Simulation summary

AlNb2C (R3m) | optB88-vdW | near-Fermi-level density of states (DOS, window half-width ≈ 0.2 eV) 0.394 states/eV per atom | Fermi-surface average of v_F 4.835 10⁵ m/s